First-principles data

## Ti2CrAg (P4/mmm), Fe substituting for Cr, 12.5% Fe
DFT-r2SCAN results
lattice constant a: 3.033 Å
lattice constant c: 6.693 Å
mean distance from the doped site to its 8 nearest neighbours: 2.551 Å
change in volume per atom: -0.279 %

## (101̄0) CsVMo₂O₈ surface (P3̄m1), 4.9 Å thick film
DFT-HSE06 results
electron affinity: 4.02 eV

## ScCo₂NiC (P4/mmm), neutral carbon vacancy defect (Vac(C)), 30-atom cell, chemical potentials of the pure elements
DFT-r2SCAN results
remark: doubtful: it includes the strain energy of another functional's geometry
formation energy: -0.41 eV

## Sn₂Ge₅Si (Pmm2), neutral silicon on the germanium site (Si(Ge)) (site 3 of 5), 32-atom cell, chemical potentials of the pure elements
DFT-HSE06 results
remark: doubtful: it includes the strain energy of another functional's geometry
formation energy: 0.10 eV

## Au₈CuSn₂ (Immm), neutral copper on the gold site (Cu(Au)) (12-fold site), 33-atom cell, chemical potentials of the pure elements
DFT-HSE06 results
remark: doubtful: it includes the strain energy of another functional's geometry
formation energy: -0.32 eV

## Sc₂Sn₃Bi (I4₁/amd), germanium on the tin site (Ge(Sn)) (next to 2 Bi, 6 Sc and 4 Sn), 1-in-12 replacement
DFT-r2SCAN results
density of states within about 0.4 eV of the Fermi level: 0.430 states/eV per atom

## Sr₃Al₂P₄ (C2/c), titanium on the aluminum site (Ti(Al)), x_Ti = 12.5%
HLE17 results
net spin moment of the cell: 1 μB
largest spin moment on one atom: 0.945 μB

## Rb₃KH₄ (Pm3̄m), neutral hydrogen vacancy defect (Vac(H)) (next to 6 Rb), 32-atom supercell
r²SCAN+D3(BJ)-ATM results
net spin moment of the cell: 1 μB
largest spin moment on one atom: 0.020 μB

## Rb₂SiH₅F (I4mm)
DFT-PBEsol results
volume: 14.8 Å³/atom

## TiAg₂Al, thin (110)-oriented layer, slab thickness of about 8 Å
DFT-PBEsol results
magnetic moment: 0.31 μB/atom

## Hf₂Sn₃Se₁₀ (C2/m), ultrathin sheet, 1-layer
r²SCAN+D3(BJ) results
calculated smallest direct gap: 0.977 eV

## CaHfO3 (Cmcm), La substituting for Ca (4-fold site), 1 in 8
DFT-r2SCAN results
lattice constant a: 7.985 Å
lattice constant b: 8.057 Å
lattice constant c: 8.089 Å
mean distance from the doped site to its 4 nearest neighbours: 2.433 Å
change in volume per atom: 1.146 %